Computed values

At the r2SCAN level, an O atom (bonded to 2 In and 1 Ga at 1.81 to 2.09 Å) in amorphous In-Ga-Zn-O (In:Ga:Zn = 2:2:1) (non-defective cell, melt-quench realization 2) (remark: such values missed their lab check; a learned potential made the glass) shows a ¹⁷O quadrupole coupling C_Q (eQV_zz/h) of 5.24 MHz and a η (EFG) of 0.51.
At the PBEsol on HSE06 geometries level, the point defect Au_Si in β-Si3N4 in #176 (charge +1, spin 1, about C1 symmetry, nucleus: N with 2 Si at 1.69 to 1.70 Å and 1 Au at 2.14 Å, 3.14 Å from the atom with the most spin) shows an a_iso(¹⁴N) of 15.5 MHz, a ¹⁴N anisotropic hyperfine constant b (A∥ = a + 2b) of 6.50 MHz, a ¹⁴N nuclear quadrupole coupling constant of 2.99 MHz and a ∫(ρ↑ − ρ↓) dV over the atom's Voronoi cell of 0.342 electrons.
At the r²SCAN-D4//PBE0-D3(BJ) level, the gas-phase reaction MoOF4 + NH3 → MoOF3(NH2) + HF (remark: not checked against measurements; the barrier from the reactants' complex may be much higher) shows a ΔH^‡ at 298 K for one step, referenced to isolated reactants of 73.5 kJ/mol.
At the ωB97M-V/SMD//B3LYP-D4 level, the first transition state in the aqueous cleavage of the In-N bond of [In(OH)3-NH2]⁻ (a cluster model of InN in an alkali) by F⁻ (3 further explicit waters, etchant at 1 mol/L, a path on which the metal first binds the new group; at this point: In-F forms) (remark: continuum solvation is poor at so high a charge) shows a WBI(In–N_leaving) of 0.31, a central In atomic charge (IAO) of 1.50 e, a leaving-nitrogen IAO charge of -0.82 e and a Wiberg index of the developing In···F bond of 0.10.
According to PBEsol, a (110) superlattice of rutile TiO2 and SnO2 (3 and 1 cation planes in turn, stress-free, space group P1, the ideal rutile cell's axes a ≤ b, single domain at 0 K and fixed strain) (remark: the same calculation in r2SCAN+rVV10 missed its lab check; the rutile cell can't hold a distortion that may lower it; the cell is polar, so this may be a frozen ferroelectric's response; undoped rutile TiO2 comes out much too soft) has a minimum eigenvalue of the total (electronic + ionic) dielectric tensor of 32.6, an intermediate principal component of the diagonalized static dielectric tensor of 47.7 and a largest principal component of the total (electronic + ionic) static dielectric tensor of 336.
At the r2SCAN level, an O atom (bonded to 2 In and 1 Ga; 2.91 Å from the defect) at interstitial H (charge -1; as H on metal; nearest metals Zn at 1.8 Å, In at 1.9 Å, In at 2.8 Å, Zn at 3.1 Å and Ga at 3.3 Å) in amorphous In-Ga-Zn-O (In:Ga:Zn = 3:1:2) (remark: such values missed their lab check; a learned potential made the glass; usually not the lowest form at this charge) shows a ¹⁷O quadrupole coupling C_Q (eQV_zz/h) of 5.36 MHz and a η (EFG) of 0.46.
According to harmonic transition-state theory on optB88-vdW//rev-vdW-DF2, acac* → CH3C(O)CC(CH3)O* + H* on Al/Ni-terminated NiAl(110) (acac: acetylacetonate) (remark: the same calculation in rev-vdW-DF2 missed its lab check on barriers) has a log₁₀ of the forward rate constant k_f (s⁻¹) at 200 °C of 5.4, a log₁₀ of the forward rate constant k_f (s⁻¹) at 300 °C of 6.6, a log₁₀ of the forward rate constant k_f (s⁻¹) at 400 °C of 7.4 and a log10 k_b (s⁻¹ per site, unit coverages) at 300 °C of 7.1.
At the r2SCAN level, Ga_Si-N_Si in c-Si (charge 0, C3v symmetry, local vibrational mode: the only one, 2-fold degenerate) shows a fraction of the mode's kinetic energy localized on the defect's N atom of 0.78, a maximum kinetic energy distribution (KED) fraction among the 3 silicon atoms 1.88 Å from the defect's nitrogen of 0.07, a 2nd largest fractional contribution to the mode kinetic energy among the 3 Si neighbours 1.88 Å away from the N of the defect of 0.07 and a fraction of the mode's kinetic energy on a Si atom 1.88 Å from the defect's N atom (3rd largest fraction among 3 such atoms) of 0.07.